DFT results

| Compound | Symmetry | System | Method | Remark | Result |
|---|---|---|---|---|---|
| wurtzite magnesium telluride | - | substitutional molybdenum on the magnesium site (Mo_Mg), 1/24 substitution | r2SCAN | - | substitution energy 4.3 eV |
| NbW2 | P-3m1 | (10-10) surface, 15.6 Å film | r2SCAN+SOC | - | theoretical band gap 0.0 eV |
| BaCaNi | P21/m | - | PBEsol | - | G_H 7.44 GPa; polycrystalline Young's modulus (Hill) 19.61 GPa; polycrystalline Poisson's ratio ν (Hill average) 0.318; longitudinal wave velocity of the polycrystalline aggregate 2.651 km s⁻¹; v_t (polycrystal) 1.370 km s⁻¹; Debye temperature (elastic) 142.4 K |
| CrPtPd6 | P4/mmm | - | PBEsol | - | density of states within about 0.4 eV of the Fermi energy 1.357 states/eV per atom; spin polarisation near the Fermi level 30.01 %; largest atomic spin magnetic moment 2.674 Bohr magnetons |
| rhombohedral ordered In₀.₂Al₀.₈As₀.₄Sb₀.₆ | R3m, rhombohedral | substitutional sulfur on the arsenic site (S_As) (site 1 of 2), doped with 12.5% sulfur | LDA | doubtful: the moment doesn't fit the electron count, so bands are partly filled on this k-mesh | net spin magnetic moment per cell 0.502 Bohr magnetons; largest atomic spin magnetic moment 0.030 Bohr magnetons |
| trigonal MnIr₃Al₂ | P-3m1, trigonal | (10-10) surface plane, thickness t = 11.0 Å | r2SCAN | - | surface energy γ 2.6 J/m^2 |
| monoclinic LiSbS | P2₁/m, monoclinic | - | LDA | doubtful: it includes the strain energy of another functional's geometry | formation enthalpy -0.8 eV/atom |
| MgCd4Zn3S8 | Pm | Hg substituting for Cd (site 3 of 4), 1 in 8 | HSE06 | - | theoretical largest E_g near the Fermi energy 2.269 eV; theoretical HOMO-LUMO gap 2.269 eV |
| orthorhombic Pd₅Sn | Cmmm, orthorhombic | neutral antisite tin on the palladium sublattice (Sn_Pd) (site 1 of 3), 36-atom supercell | PBEsol | - | density of states within about 0.4 eV of the Fermi energy 0.635 states/eV per atom |
| tetragonal Zr₂TaSi₂ | P4/mbm, tetragonal | - | r2SCAN | - | lattice constant a 6.859 angstrom; c 3.745 angstrom |
| monoclinic Co₂PtNi₈ | C2/m, monoclinic | - | HISS | doubtful: the cells may be in different spin or electronic states, so their differences needn't come from the stated change | net magnetic moment μ 1.0 μ_B/atom |
| quadruple perovskite CaCu₃Mn₄O₁₂ | - | - | PBEsol+U | - | largest atomic spin magnetic moment 3.152 Bohr magnetons |